Calculated properties

When the oxygen vacancy with an added hydrogen atom near the interface of monoclinic HfO2(001) deposited on amorphous SiO2 (z = 2.5 Å into m-HfO2, with z = 0 at interface 1) is calculated with HSE06 (remark: one site in one model; the passivant doesn't stay bonded at the defect; its depth differs with its charge; this method missed its lab check), the isotropic Hf-177 hyperfine coupling of the atom with the most spin (charge state +2) is 223.7 MHz.